Simulation summary

C12H21N2NaS [P-1], electrons | r²SCAN+SOC (remark: The electrons are so heavy that they may hop rather than move in bands, which the calculation assumes) | thermoelectric power at 900 K and a carrier density of 1e+18 cm⁻³: -779 uV/K | thermoelectric power at 900 K and a carrier density of 1e+19 cm⁻³: -580 uV/K | thermoelectric power at 900 K and a carrier density of 1e+20 cm⁻³: -382 uV/K | thermoelectric power at 900 K and a carrier density of 1e+21 cm⁻³: -187 uV/K
monoclinic CaSn5Se6 [C2/m], hole transport | r²SCAN+SOC (remark: The undoped crystal's own electrons and holes change the coefficient by 10 μV/K or more up to 10¹⁹ per cm³ at 600 K and up to 10¹⁹ at 900 K, and the second set's often at heavier doping and lower temperature too. Those values hang on the gap, and on giving electrons and holes the same relaxation time. r2SCAN usually makes a gap too narrow. HSE06 gives these bands a gap of 0.35 eV) | thermoelectric power at 900 K and a carrier density of 1e+18 cm⁻³: 38 uV/K | thermoelectric power at 900 K and a carrier density of 1e+19 cm⁻³: 181 uV/K | thermoelectric power at 900 K and a carrier density of 1e+20 cm⁻³: 214 uV/K | thermoelectric power at 900 K and a carrier density of 1e+21 cm⁻³: 87 uV/K
hexagonal YMgAl [P-62m], hole transport | HSE06+SOC | thermoelectric power at 900 K and a carrier density of 1e+18 cm⁻³: -22 uV/K | thermoelectric power at 900 K and a carrier density of 1e+19 cm⁻³: -22 uV/K | thermoelectric power at 900 K and a carrier density of 1e+20 cm⁻³: -19 uV/K | thermoelectric power at 900 K and a carrier density of 1e+21 cm⁻³: 23 uV/K
M-Nb2O5, conduction electrons | r²SCAN+SOC | thermoelectric power at 900 K and a carrier density of 1e+18 cm⁻³: -553 uV/K | thermoelectric power at 900 K and a carrier density of 1e+19 cm⁻³: -356 uV/K | thermoelectric power at 900 K and a carrier density of 1e+20 cm⁻³: -166 uV/K | thermoelectric power at 900 K and a carrier density of 1e+21 cm⁻³: -31 uV/K